At the B3LYP-D4/C-PCM with 12 explicit outer waters level, aqueous [Bi(NH3)2(OH)(H2O)3]²⁺ (roughly octahedral, singlet) shows an average bond distance between bismuth and ammine nitrogen of 2.396 angstrom, an average Bi–O(hydroxide) bond length of 2.193 angstrom, an average Bi–O distance to the coordinated water molecules of 2.655 angstrom, a n$_{HB}$ donated to outer-shell waters of 9 and a no. of H-bonds accepted from outer H₂O of 5.